formula & symmetry & system & method & remark & total spin magnetic moment of the cell [μ_B] & maximum atom-resolved spin moment [μ_B] \\
\hline
HCuTlSeO₅ & P2₁/m & aluminum on the thallium site, on 1 of 4 sublattice sites & rVV10 & not the ground state & 2 & 0.517 \\